[r2SCAN] zinc-blende InP [F4̄3m, No. 216], Ti_In, charge +1, atom: In with 4 P at 2.55 to 2.61 Å, 4.2 Å from the defect: net Bader charge on In in the ground state = 0.83 e, change in In Bader charge relative to the perfect crystal = 0.01 e